Simulation summary

SevenNet-0 (machine-learned potential) run on Al2PAs (R3m) finished: C44 = 31.59 GPa, isotropic Poisson ratio (VRH) = 0.309, Vickers hardness (empirical model) = 5.463 GPa, polycrystalline longitudinal sound velocity = 6.605 km s⁻¹, transverse acoustic velocity vT in polycrystalline form = 3.472 km s⁻¹, elastic Debye temperature θD = 411.8 K
PET-OMAD-S (machine-learned potential) run on In8P3NAs4 (R3m) finished: C44 = 23.49 GPa, maximum phonon frequency at Γ (simulation cell) = 405.8 cm-1, In2PAs–In2NAs mixing energy (R3m endmembers as reference) = 11.23 meV atom⁻¹, isotropic Poisson ratio (VRH) = 0.306, Vickers hardness (empirical model) = 4.091 GPa, polycrystalline longitudinal sound velocity = 4.227 km s⁻¹
DFT-LDA run on PbSn4Se5 (I4/mmm) finished: C44 = 20.17 GPa, isotropic Poisson ratio (VRH) = 0.257, polycrystalline longitudinal sound velocity = 3.919 km s⁻¹, transverse acoustic velocity vT in polycrystalline form = 2.241 km s⁻¹, elastic Debye temperature θD = 250.6 K
DFT (PBE) run on Hg2ZnS2Se (P3m1) (remark: doubtful) finished: C44 = 16.66 GPa, isotropic Poisson ratio (VRH) = 0.351, polycrystalline longitudinal sound velocity = 3.340 km s⁻¹, transverse acoustic velocity vT in polycrystalline form = 1.600 km s⁻¹, elastic Debye temperature θD = 181.4 K
PET-OMAD-S (machine-learned potential) run on HfTi4N5 (R-3m) finished: C44 = 196.4 GPa, isotropic Poisson ratio (VRH) = 0.249
MEAM (force field) run on MnFeNi (P3m1) finished: C44 = 43.65 GPa, isotropic Poisson ratio (VRH) = 0.349, polycrystalline longitudinal sound velocity = 5.458 km s⁻¹, transverse acoustic velocity vT in polycrystalline form = 2.630 km s⁻¹, elastic Debye temperature θD = 387.3 K
PET-OMAD-S+D3(BJ) (machine-learned potential) run on MoSeTe (P6_3mc) finished: C44 = 29.31 GPa, isotropic Poisson ratio (VRH) = 0.265
PET-OMAD-S (machine-learned potential) run on HfTi2N3 (I4/mmm) finished: C44 = 113.4 GPa, isotropic Poisson ratio (VRH) = 0.244, polycrystalline longitudinal sound velocity = 7.242 km s⁻¹, transverse acoustic velocity vT in polycrystalline form = 4.216 km s⁻¹, elastic Debye temperature θD = 643.9 K
r2SCAN meta-GGA run on beta-Ge3N4 finished: C44 = 72.52 GPa
PET-OMat-S (machine-learned potential) run on TiWGe (P-62m) finished: C44 = 86.23 GPa, isotropic Poisson ratio (VRH) = 0.329, polycrystalline longitudinal sound velocity = 5.148 km s⁻¹, transverse acoustic velocity vT in polycrystalline form = 2.598 km s⁻¹, elastic Debye temperature θD = 344.7 K
PET-MAD-S 1.6 (machine-learned potential) run on HgZn2SeTe2 (P3m1) finished: C44 = 18.20 GPa, isotropic Poisson ratio (VRH) = 0.311, polycrystalline longitudinal sound velocity = 3.380 km s⁻¹, transverse acoustic velocity vT in polycrystalline form = 1.770 km s⁻¹, elastic Debye temperature θD = 192.3 K
PET-OMat-S+D3(BJ) (machine-learned potential) run on YSc3InN5 (I4mm) finished: C44 = 127.3 GPa
DFT-LDA run on Ge4TeSe3 (R3m) finished: C44 = 41.67 GPa, isotropic Poisson ratio (VRH) = 0.228, polycrystalline longitudinal sound velocity = 3.960 km s⁻¹, transverse acoustic velocity vT in polycrystalline form = 2.352 km s⁻¹, elastic Debye temperature θD = 273.6 K
DFT (PBEsol) run on BaSrBi (I4/mmm) (remark: doubtful) finished: C44 = 12.90 GPa, isotropic Poisson ratio (VRH) = 0.248, polycrystalline longitudinal sound velocity = 2.604 km s⁻¹, transverse acoustic velocity vT in polycrystalline form = 1.507 km s⁻¹, elastic Debye temperature θD = 145.8 K
EAM (force field) run on Ti2TaCo9 (P4/mmm) finished: C44 = 95.88 GPa, isotropic Poisson ratio (VRH) = 0.336
PET-MAD-S 1.6 (machine-learned potential) run on Hg2AsI (R3m) finished: C44 = 2.86 GPa